Simulation summary

Task: estimate the r2SCAN+rVV10 result for Ca2Rh12As7 in P-6.
Answer: ρ 9.36 g cm⁻³, energy above the convex hull of competing phases 6 meV atom⁻¹, cohesive energy per atom 5.27 eV per atom and N(E_F) 0.61 per eV per atom

Task: estimate the DFT-r2SCAN result for C at an interstitial site in Zr6Pd16Ge7 in Fm-3m.
Answer: binding energy E_b of one inserted C atom 1.74 eV, V(host + one C atom) − V(host) -1.1 Å^3 and total magnetic moment of the cell with one extra C atom relative to the pristine cell 0.00 μB

Task: estimate the DFT-HSE06 result for CaMgS2 in R-3m.
Answer: computed smallest valence-to-conduction band separation at the same k-point 4.68 eV

Task: estimate the DFT-r2SCAN result for Ba2ScTeO6 in Fm-3m.
Answer: bulk elastic modulus 143 GPa

Q: What does an optimally tuned hybrid (PBE-based, with a spin-orbit correction) give for β-gallium(II) sulfide in P63/mmc?
A: The computed optimally tuned hybrid-functional separation between the lowest direct gap and the fundamental gap is 0.29 eV.

Task: estimate the DFT-r2SCAN result for Li2Mo3Se4 in R-3.
Answer: ρ 6.03 g cm⁻³, energy above the convex hull of competing phases 16 meV atom⁻¹ and cohesive energy per atom 4.23 eV per atom

Q: What does DFT-r2SCAN give for Hf6(CN2)C2N3 in P-3m1?
A: The ρ is 11.75 g cm⁻³, the energy above the convex hull of competing phases is 222 meV atom⁻¹, the cohesive energy per atom is 7.45 eV per atom and the N(E_F) is 0.26 per eV per atom.

Q: What does DFT-r2SCAN give for α-NbO2 in I41/a?
A: The modulus of rigidity is 91 GPa and the E is 242 GPa.
As measured, it has a shear modulus of 97.7 GPa (tetragonal, 298 K, Hill average from single-crystal constants, ultrasonic pulse).

Task: estimate the RPBE result for Y5InAs4 in Cmcm.
Answer: DFT (RPBE) adsorption energy for H* 0.80 eV

Task: estimate the r2SCAN+rVV10 result for TlMoSe2 in P63/mmc.
Answer: bulk elastic modulus 51 GPa

Task: estimate the a search for hops corrected in HSE06 (with a learned potential, which alone relaxed some or all structures) result for polar orthorhombic hafnium oxide in Pca21 (ion: Cu, by: interstitial, directions: 1).
Answer: HSE06-calculated migration energy E_m of Cu_i along the easiest route 1.19 eV

Task: estimate the DFT-r2SCAN result for the (10-10) surface of AcI3 in P63/m.
Answer: surface formation energy 0.09 J/m2